Crystal, Space group, System, Functional, Remark, Energy of substitution [eV]
CrCuAl, P4/nmm, "Zn substituting for Al, 1 in 8", BEEF-vdW, -, 0.70
Fr2NaTlCl6, No. 225, "lithium on the sodium site (Li_Na), 1 in every 4 substituted", PET-MAD-S 1.6+D3(BJ) (machine-learned potential), -, 0.08
MnFeAs, No. 216, "magnesium on the manganese site (Mg_Mn), 1 in every 8 substituted", optB86b-vdW, doubtful: it includes the strain energy of another functional's geometry, 0.63
As2Se3, -, "Br substituting for Se (3-fold site) in a sheet, 1 in 27", r2SCAN, "doubtful: the cells may differ in a second way, such as a distortion that only some of them made, so their differences needn't come from the stated change", -0.31
YZr2N3, I4/mmm, "P substituting for N (next to 1 Y and 5 Zr), 1 in 15", r2SCAN+rVV10, -, 2.54
WTi2C2Si, No. 194, "tin on the silicon site (Sn_Si), 1 in every 8 substituted", HSE06, -, 0.65
La4Zn3Si5, No. 187, "silver on the zinc site (Ag_Zn) (site 1 of 2), 1 in every 9 substituted", HSE06, doubtful, 0.44
IrRhCo2, No. 119, "iron on the rhodium site (Fe_Rh), 1 in every 9 substituted", MACE-MPA-0 (machine-learned potential), -, -0.08
Y2CdGe2, No. 127, "tin on the germanium site (Sn_Ge), 1 in every 12 substituted", PET-MAD-S 1.6 (machine-learned potential), -, 0.56
TiPd6In, P4/mmm, "V substituting for Ti, 1 in 4", MACE-MPA-0 (machine-learned potential), -, 1.57
stannite Cu2CdGeSe4, -, "silver on the copper site (Ag_Cu), 1 in every 8 substituted", r2SCAN, -, 0.27
Cd3Zn3S2Se4, No. 6, "chlorine on the sulfur site (Cl_S) (next to 2 Cd and 2 Zn), 1 in every 4 substituted", LDA, doubtful: it includes the strain energy of another functional's geometry, 0.85
Sr3MgV2O9, No. 164, "molybdenum on the vanadium site (Mo_V), 1 in every 6 substituted", r2SCAN, -, 1.10
Bi4As2Se3, No. 164, "germanium on the arsenic site (Ge_As), 1 in every 8 substituted", vdW-DF3-opt2, doubtful, 0.87
AsSBr, No. 11, "germanium on the arsenic site (Ge_As), 1 in every 8 substituted", PET-OMat-S (machine-learned potential), doubtful: it includes the strain energy of another functional's geometry, 0.01
Cu4Zn8Sn, No. 12, "mercury on the zinc site (Hg_Zn) (14-fold site), 1 in every 16 substituted", SCAN+rVV10, doubtful: it includes the strain energy of another functional's geometry, 0.34